{"formula": "Ta2RuFe3", "sg": "P63/mmc", "case": "neutral Ru-on-Fe antisite, 36-atom cell, from the pure elements", "xc": "DFT-PBEsol", "remark": "doubtful", "defect formation energy [eV]": 0.3}